Calculated properties

compound & symmetry & system & method & remark & result & observed \\
\hline
Fe9Al7O24 & P1 & gap: HSE06, wavelength: 193, period: 100, width: 30, height: 150 & Meep, on r2SCAN+U with the gap of HSE06 & - & wire-grid polarizer extinction ratio at 193 nm 20.4 dB; transmittance of the wire-grid polariser at a wavelength of 193 nm 35 % & - \\
Ba7Pt5 & C2/m & - & r2SCAN & - & formation enthalpy -0.8 eV per atom & - \\
tetragonal TlInTe2 & I4/mcm & - & a photodiode's simulation (drift-diffusion, with HSE06's gap and AMSET on r2SCAN's bands) & - & photodiode cut-off frequency 8.64 GHz; bandwidth-efficiency product 8.64 GHz; saturation current density J_sat 1175.0 A/cm²; QE at 530 nm 100 % & - \\
BaCu2S2 & I4_1/amd & - & HSE06 & - & calculated smallest valence-to-conduction band separation at the same k-point 2.71 eV; calculated band gap with SOC 2.69 eV & BaCu2S2 (phase not stated): band gap = 2.3 eV; BaCu2S2 (α, Pnma): band gap = 2.3 eV \\
Fe5Sn & P-3m1 & - & r2SCAN & - & formation enthalpy 0.0 eV per atom & - \\
CaLaFeSbO6 & P21 & - & derived from displacements and Berry phases for the dielectric response (r2SCAN+U) & - & average polar-mode frequency ⟨ω⟩ 187 1/cm & - \\
KNO2 & Cm & - & rev-vdW-DF2 & - & ρ 1.93 g/cm^3; ΔE vs. competing phases 1 meV/atom & density = 1.915 g/cm³ (monoclinic) \\
Ra2MnZn2As2O2 & I4/mmm & - & r2SCAN & the magnetic order is undecided & maximum on-site magnetic moment 4.04 Bohr magnetons; volume magnetization μ0M 0.31 T; magnitude of the spin polarisation P at the Fermi energy 47 %; energy of the lowest non-ferromagnetic order relative to the ferromagnetic state -2 meV per magnetic atom & - \\